GGA-PBEsol predicts that TaNbCo8Cu2 (P-4m2) (1 + 1 superlattice) has a heat of formation of -0.09 eV/atom.

optPBE-vdW gives Zn2VS4 (I-4) a magnetic moment of 0.14 Bohr magnetons per atom.

PET-OMat-S (machine-learned potential) predicts that La2Ni4InPb (Pmm2) (1 + 1 superlattice) has a G_H of 25.34 GPa, a Young's modulus (Voigt–Reuss–Hill average) of 68.16 GPa, a highest Γ-point phonon frequency of the simulation cell of 231.1 1/cm, a Poisson's ratio (Voigt–Reuss–Hill average) of 0.345, a longitudinal sound velocity v_l (polycrystalline) of 3.512 km/s and a transverse acoustic velocity v_T in polycrystalline form of 1.708 km/s.

GGA-PBEsol predicts that NiPtCu6 (I4mm) (superlattice period 1 + 1) has a cell volume per atom of 11.7 A^3/atom.

r²SCAN gives CdZn5Se3S3 (R3) (superlattice period 1 + 1) a heat of formation of -0.86 eV/atom.

PET-MAD-S 1.6 (machine-learned potential) predicts that Li2LaYCu4P4 (P-3m1) (superlattice period 1 + 1) has a G_H of 50.34 GPa, a Young's modulus (Voigt–Reuss–Hill average) of 127.2 GPa, a C11 of 193.7 GPa, a C12 of 51.13 GPa, a C13 of 46.23 GPa and a C33 of 141.6 GPa.

r2SCAN+SOC gives Nb6TeS (Pm-3) (superlattice period 1 + 1) a heat of formation of -0.19 eV/atom.

LDA gives HfTiI5Br (Cm) (superlattice period 1 + 1) (remark: doubtful: it includes the strain energy of another functional's geometry) a heat of formation of -1.31 eV/atom.

N12 gives CuIn2AsS2 (I-4m2) a cell volume per atom of 23.1 A^3/atom.

N12-SX predicts that SnTeSe (P3m1) (3 + 3 superlattice) has a calculated electronic band gap of 0.00 eV.

GGA-PBEsol predicts that SrMg2P2 (I4/mmm) has a directionally averaged hole effective mass (harmonic mean) of 0.453 mₑ.

LDA predicts that Fe4Co2MnNi (Pmmm) (1 + 1 superlattice) (remark: doubtful) has a magnetic moment of 0.75 Bohr magnetons per atom.

rSCAN gives HfTiGe (P4/nmm) (remark: doubtful: it includes the strain energy of another functional's geometry) a heat of formation of -0.74 eV/atom.

GGA-PBEsol gives Cs3Ag2I (P4/mmm) a cell volume per atom of 42.7 A^3/atom.

SCAN+rVV10 gives Ir4GaSn2Pb (P-6m2) (superlattice period 1 + 1) an electronic density of states near the Fermi level (within about 0.4 eV) of 0.502 states/eV per atom.

MS2 predicts that MnCo3Ga4 (P4/mmm) has a magnetic moment of 0.42 Bohr magnetons per atom.

r²SCAN gives Zn2STe (I-42d) a cell volume per atom of 23.7 A^3/atom.

SG4 predicts that MgAsP (C222) (superlattice period 2 + 2) has a CBM effective mass of 0.15 mₑ.

MACE-MPA-0 (machine-learned potential) gives Zr2SnPt (Amm2) (superlattice period 1 + 1) a bulk modulus K of 114 GPa.

rev-vdW-DF2 predicts that ZrTaSTe3 (P3m1) has an electronic density of states near the Fermi level (within about 0.4 eV) of 0.469 states/eV per atom.

optB88-vdW predicts that SiGeS4 (I-4) (superlattice period 1 + 1) (remark: doubtful: it relaxed to a cell whose proportions differ from the given one's by over 8%) has a CBM effective mass of 0.58 mₑ.

HSE gives SrCaCo4Ga4 (P2/c) (superlattice period 2 + 2) a calculated electronic band gap of 0.40 eV.

HSE12s predicts that Ni2Al (I4/mcm) has an electronic density of states near the Fermi level (within about 0.4 eV) of 0.354 states/eV per atom.

TASK predicts that BaSrMg2P2H2 (P3m1) (2 + 2 superlattice) has a CBM effective mass of 0.80 mₑ.

r2SCAN+D4 gives Ag2InGaO4 (P2/m) (superlattice period 1 + 1) a CBM effective mass of 0.32 mₑ.

LDA predicts that Hf2C (P-3m1) (remark: doubtful: it includes the strain energy of another functional's geometry) has a heat of formation of -0.67 eV/atom.

GGA-PBEsol predicts that YNi4In (F-43m) has a heat of formation of -0.41 eV/atom.

GGA-PBEsol gives SbNbO4 (Cmc2_1) an absorption edge at α = 10 μm⁻¹ of 2.837 eV, a reflectivity at 589 nm of 22.66 %, an optical constant n at 589 nm of 2.817, a k at 589 nm of 0.000, an optical constant n at 193 nm of 1.992 and a k at 193 nm of 1.270. Experimentally, SbNbO4 (stibiocolumbite, Pna21) has a refractive index of 2.42 (at 589 nm, least principal value).

DD-r2SCANH predicts that cesium manganese bromide (CsMnBr3) (P6_3/mmc) (remark: not the ground state) has a magnetic moment of 1.00 Bohr magnetons per atom.

GGA-PBEsol gives W2IrPt (Pmm2) (superlattice period 1 + 1) a heat of formation of -0.31 eV/atom.

GGA-PBEsol predicts that SnSiO4 (Cmmm) has a cell volume per atom of 10.0 A^3/atom.

CHGNet 0.3.0 (machine-learned potential) gives CdHgSe2 (P-4m2) (1 + 1 superlattice) a bulk modulus K of 42 GPa.